First-principles data

- AlN(10-10) with NH2 on every surface Al and H on every surface N, one per atom, reaction N-H* + N-AlMeCl* → (N)2AlCl* + CH4 (later ligand exchange; following N-H* + AlMe2Cl → N-AlMeCl* + CH4; the grafted Al is bonded to one N and one NH2 of the surface), 0.93 nm² surface cell: rev-vdW-DF2//r²SCAN+rVV10 (remark: not checked against measurements; may be largely strain) overall reaction energy, products separated 0.53 eV, ΔE(ads. products), pre-desorption reaction energy 0.38 eV, E_des of the gaseous product 0.14 eV
- cleavage of hydrogen from surface-bound CH2NH, with CHNH and H both staying adsorbed, on RuAl(100) terminated by aluminum: optB88-vdW//rev-vdW-DF2 (remark: the same calculation in rev-vdW-DF2 missed its lab check) energy barrier for the surface reaction from the adsorbed initial state 0.61 eV, ETS relative to the gas-phase reactant -1.21 eV
- bare W(110) versus amorphous Si3N4 with 4.3 NH2 and 4.3 NH per nm², initial uptake of HfCl4 after the inhibitor trichloro(propyl)silane (100 Pa; a full layer wherever it stays), 10 Pa precursor partial pressure: transition-state theory on rev-vdW-DF2//r²SCAN+rVV10 (no better than guessing on published processes) (remark: this method missed its lab check on sticking probabilities; first steps on ideal surfaces, not a film's selectivity; one patch of a glass that a learned potential made; the slab has a lower form; this approach missed its lab check on selectivity; uptake on Si3N4 may be too high; uptake on W(110) is rough) log10 of the ratio of the uptake rate on W(110) to that on Si3N4 at 150 °C 24.1, log10 of the ratio of the uptake rate on W(110) to that on Si3N4 at 250 °C 20.4
- Li–Li pair (neutral atoms, isolated), lowest state identified, atoms colliding head-on, vs. initial relative kinetic energy: scalar-relativistic Hartree-Fock (remark: not checked against measurements) distance of closest approach at 1000 eV 0.0861 Å
- [Cu(OH)(H2O)5]2+ (solvent: water), S = 1 state in an octahedral environment: ωB97M-V/SMD//B3LYP-D4 with no outer waters (remark: a ligand is largely a radical, so the oxidation state is only formal) highest occupied MO energy -11.189 eV, LUMO energy level (E_LUMO, potentially a diffuse state) -2.342 eV, continuum-model energy of solvation -944.0 kJ mol⁻¹, molecular dipole moment referenced to the center of mass 7.08 D
- Cu in Fm-3m, cleavage through a sheet of interstitial H in the (111) plane, 6.03 H per nm² or 1 per 3 primitive cells of the plane, neutral cell, cut between atomic planes 2.06 Å apart: r2SCAN unrelaxed separation energy at an opening displacement of 0.25 Å 0.252 J m⁻², unrelaxed separation energy at an opening displacement of 0.45 Å 0.620 J m⁻², unrelaxed separation energy at an opening displacement of 0.65 Å 0.995 J m⁻², unrelaxed separation energy at an opening displacement of 0.9 Å 1.402 J m⁻², unrelaxed separation energy at an opening displacement of 1.4 Å 1.955 J m⁻², unrelaxed separation energy at an opening displacement of 2.2 Å 2.340 J m⁻²
- chlorine-terminated silicon (100) in the 2×1 reconstruction (one Cl at each end of every dimer), one impact of a neutral 50 eV Ar atom, incident at 55° from the normal, on a line that passes 1.76 Å from Cl 1.9 Å above the top and 0.50 Å from Cl 1.9 Å above the top, slab at 0 K: PBEsol on r²SCAN geometries (remark: not checked against measurements; one trajectory, not a mean) lasting change in total energy on going from the undisturbed target and free incident particle to the relaxed target plus any departed particles at rest 4.31 eV
- gaseous RhCp(C2Me2), name: (2-butyne)(cyclopentadienyl)rhodium: ωB97X-D3(BJ) Hirshfeld atomic charge of Rh 0.26 e, Cp ligand charge (Hirshfeld) -0.10 e, Hirshfeld charge on the 2-butyne ligand -0.15 e
- the (-401) twin boundary in β-Ga2O3: HSE06 (remark: from thin grains and few k-points, so it can be tenths of an eV off; the two grains' band edges are offset, which narrows the gap) calculated Eg 3.58 eV, highest occupied state energy referenced to the bulk valence-band maximum 0.28 eV, lowest empty level relative to the bottom of the bulk conduction band -0.08 eV
- regular Hf-O bond near the interface of monoclinic HfO2(001) on amorphous SiO2, 0.3 Å into the monoclinic HfO2 from interface 1, total charge 0, reaction: Hf-O + NH3 → Hf-NH2 + H-O: r²SCAN+rVV10 + transition-state theory with a kT/h prefactor (remark: one path at one site in one model; not checked against measurements) base-10 logarithm of the zero-point-corrected forward rate in s⁻¹ at 125 °C -14.5, base-10 logarithm of the zero-point-corrected forward rate in s⁻¹ at 400 °C -3.0, common logarithm of the zero-point-corrected back-reaction rate in s⁻¹ at 125 °C 4.1, common logarithm of the zero-point-corrected back-reaction rate in s⁻¹ at 400 °C 7.9
- Cu2LiP2 in I4/mmm, r²SCAN geometry: PBEsol + Boltzmann transport with a constant mean free path (remark: the same calculation in r2SCAN missed its lab check) weak-field ordinary Hall coefficient at 295 K with the magnetic field along the a axis 2.62 ×10⁻¹⁰ m³/C, 295 K low-field ordinary Hall coefficient (B along c, electrons negative, holes positive) 1.49 ×10⁻¹⁰ m³/C, ordinary RH at 295 K (low-field limit, directional average, negative if electron-like) 2.25 ×10⁻¹⁰ m³/C
- the gas-phase protolysis AlH(CH3)2 + HCOOH → Al(HCOO)(CH3)2 + H2: transition-state theory with Eckart tunneling on CCSD(T)//ωB97X-D3(BJ) (remark: the same calculation in ωB97M-V missed its lab check on rates; in ωB97M-V at 300 °C it's limited by collisions, so only an upper bound; part of the path wasn't followed, so the barrier may be higher; overstated, as the saddle lies below the reactants) log₁₀ of the second-order rate constant (cm³ molecule⁻¹ s⁻¹) in the infinite-pressure limit at 100 °C -9.4, log₁₀ of the second-order rate constant (cm³ molecule⁻¹ s⁻¹) in the infinite-pressure limit at 200 °C -9.3, log₁₀ of the second-order rate constant (cm³ molecule⁻¹ s⁻¹) in the infinite-pressure limit at 300 °C -9.3, log₁₀ of the second-order rate constant (cm³ molecule⁻¹ s⁻¹) in the infinite-pressure limit at 400 °C -9.2
- wurtzite Al0.75Sc0.25N with 8.33% Y on the cation sublattice, (0001)-oriented film at 0% biaxial strain, single Al32Sc12Y4N48 special quasirandom structure, monodomain: r2SCAN (remark: the same calculation in r2SCAN+rVV10 missed its lab check) d33,f along the film normal 10.25 pm/V
- C54 TiSi2 77° (-7 1 5)/(0 1 -2) asymmetric GB, cell setting with a < b < c: r2SCAN r_max of the interstitial voids (to the nearest nucleus) 2.16 Å
- AlMe2(OiPr) adsorbed on bare CoSi2(111), ending in a Si-Co-Si trilayer, coverage 0.91 × 10¹⁴ cm⁻², molecular state: r²SCAN+rVV10 (remark: at best metastable, as a reacted form is lower in r2SCAN+rVV10) energy cost of deforming the surface to its adsorbed geometry 0.08 eV, adsorbate distortion energy 1.55 eV, interaction term of the adsorption energy, with adsorbate and surface in their deformed geometries -4.04 eV, nonlocal dispersion contribution to the adsorption energy -0.61 eV
- monoclinic ZrO2 in P21/c, Te on O's site, on the O site with 3 Zr neighbours at a mean 2.09 Å, net spin 0 μB at charge +8 and 1 μB at charge +7: HSE06 (remark: it has rearranged away from the named sites; one charge is never the lowest (negative U); an unsure charge correction; such values missed their lab check) E(q = +8, Req of q = +7) − E(q = +8, Req of q = +8) 2.14 eV, E(q = +7, Req of q = +8) − E(q = +7, Req of q = +7) 2.16 eV